Computed values

PET-OMAD-S (machine-learned potential) predicts that Ba3PSb in Pmmn, No. 59 has an enthalpy of formation of -1.02 eV/atom.

DFT (r2SCAN) predicts that ordered MnAl1.5Ga1.5 in C222, No. 21 (remark: doubtful: it includes the strain energy of another functional's geometry) has an enthalpy of formation of -0.12 eV/atom.

DFT (LDA) predicts that ReS2Se2Sn in C2/m, No. 12 (remark: doubtful: it includes the strain energy of another functional's geometry) has an enthalpy of formation of -0.25 eV/atom.

PET-OMat-S (machine-learned potential) gives FeNiPt10 in P2/m, No. 10 (remark: not the ground state) an enthalpy of formation of -0.03 eV/atom.

DFT (PBEsol) gives Cd2HgMgTe4 in Cm, No. 8 an enthalpy of formation of -0.43 eV/atom.

OFR2 gives Cr2Rh3 in I4/mmm, No. 139 (remark: doubtful: it includes the strain energy of another functional's geometry) an enthalpy of formation of -0.04 eV/atom.

hybrid DFT (HSE06) gives ScRhGeAl4 in P4/mmm an enthalpy of formation of -0.68 eV/atom.

DFT (r2SCAN) predicts that AsBaFMg in P4/nmm, No. 129 has an enthalpy of formation of -2.34 eV/atom.

PET-MAD-S 1.6 (machine-learned potential) gives HgK3P2Rb in R3m, No. 160 an enthalpy of formation of -0.49 eV/atom.

DFT (PBEsol) gives CuPd2Pt3 in P-3m1, No. 164 an enthalpy of formation of -0.07 eV/atom.

hybrid DFT (HSE06) predicts that Mo2Nb2V3 in R-3m, No. 166 (remark: doubtful: this method may have relaxed the cell to another structure than the given one) has an enthalpy of formation of -0.03 eV/atom.

hybrid DFT (HSE06) predicts that Co4InPt5 in P4/mmm, No. 123 (remark: doubtful: the cell isn't fully relaxed) has an enthalpy of formation of -0.50 eV/atom.